Simulation summary

compound & symmetry & functional & net moment [μB/atom] \\
\hline
Ca₄V₃O₁₀ & I4/mmm & PBEsol & 0.04 \\